Simulation summary

Crystal	Case	Theory	Remark	Result
α-SiO2(0001) (quartz) with 9.7 geminal Si–OH groups per nm²	C atom (in CH2O; bonded to 2 H and O, and to O of the surface) of reacted HCHO (turned into CH3O2 (with OH from the slab, on Si)), 0.70 nm⁻² coverage	r2SCAN ΔSCF on r2SCAN+rVV10 geometries	not checked against measurements; other products may be lower	C 1s core-electron binding energy shift (ΔCEBE) relative to C attached to 2 H and O in an isolated HCHO molecule -0.79 eV; initial-state part of the C 1s shift (relative to C bonded to 2 H and O in gaseous HCHO) 0.70 eV; final-state (screening) part of the C 1s shift (relative to C bonded to 2 H and O in gaseous HCHO) -1.49 eV
Ru(0001) surface with a 1/4 ML p(2×2) oxygen adlayer in hcp hollow sites	C atom (bonded to N and 2 C; 2.8 Å above the adsorbate-free surface's top heavy atom) of intact adsorbed benzotriazole, 0.99 nm⁻² coverage	PBEsol ΔSCF on r2SCAN+rVV10 geometries	not checked against measurements	core-level C 1s binding-energy shift (relative to C bonded to N and 2 C in gaseous benzotriazole, 1.36, 1.39 and 1.41 Å from its heavy neighbours, after adding the adsorbate-free surface's work function) -0.78 eV
amorphous HfO2 with 6.7 OH per nm²	C atom (in C4H10Al; bonded to 2 H, C and Al; one of 2 alike) of the adsorbed product of the step O-H* + AlEt3 → O-AlEt2* + C2H6, coverage 0.84 per nm²	r2SCAN ΔSCF on r2SCAN+rVV10 geometries	not checked against measurements; one small patch, and a learned potential made the glass; the product may have lower forms	binding-energy shift ΔE_B of the C 1s level relative to C with 2 H, C and Al as neighbors in gaseous Et3Al -1.82 eV; initial-state part of the C 1s shift (relative to C bonded to 2 H, C and Al in gaseous AlEt3) -1.12 eV; final-state (screening) part of the C 1s shift (relative to C bonded to 2 H, C and Al in gaseous AlEt3) -0.70 eV
bare Rh(111) slab	C atom (bonded to H and 2 C) of intact adsorbed MgCp2, 1.01 nm⁻² coverage	PBEsol ΔSCF on r2SCAN+rVV10 geometries	not checked against measurements; partly dissociated, with a bond stretched by over 18%; at best metastable, as a reacted form is lower	core-level C 1s binding-energy shift (relative to C bonded to H, 2 C and Mg in gaseous MgCp2, after adding the adsorbate-free surface's work function) -0.78 eV
sapphire (alumina)	C–Si defect pair (C_O–Si_Al), charge -1, atom: C with 1 Si at 1.72 Å and 3 Al at 1.86 to 1.93 Å, part of the defect	HSE06 ΔSCF on r2SCAN geometries	such values missed their lab check	C 1s binding energy minus that of carbon substituting for aluminum in charge state +1 -13.33 eV
SiO2 on the polar faces of 4H-SiC (model 2)	C atom (bonded to 4 Si at 1.81 to 1.99 Å; 1.8 Å from the defect's centre; 1.2 Å into the 4H-SiC from the interface at the Si face (0001) of 4H-SiC) at a Si dangling bond (backed by three C) (charge +1; 1.1 Å into the 4H-SiC from the interface at the Si face (0001) of 4H-SiC) in a stack	HSE06 ΔSCF	atoms' shifts narrowly missed their lab check; one small model of the interface	ΔBE (C 1s, same atom, with defect minus without) 0.99 eV
bare Mo(110) slab	C atom (bonded to H and 2 C, and to Mo of the surface; C-C 1.43 to 1.46 Å, C-surface Mo 2.21 Å; one of 2 alike) of intact adsorbed benzaldehyde, 0.89 nm⁻² coverage	PBEsol ΔSCF on r2SCAN+rVV10 geometries	not checked against measurements	core-level C 1s binding-energy shift (relative to C bonded to H and 2 C in gaseous benzaldehyde, 1.38 and 1.39 Å from its heavy neighbours, after adding the adsorbate-free surface's work function) -1.97 eV
bare Cu(111)	C atom (bonded to H and 2 C, and to Cu of the surface; one of 2 alike) of intact adsorbed benzaldehyde, coverage 1.14 per nm²	PBEsol ΔSCF on r2SCAN+rVV10 geometries	not checked against measurements	core-level C 1s binding-energy shift (relative to C bonded to H and 2 C in gaseous benzaldehyde, 1.38 and 1.39 Å from its heavy neighbours, after adding the adsorbate-free surface's work function) -1.38 eV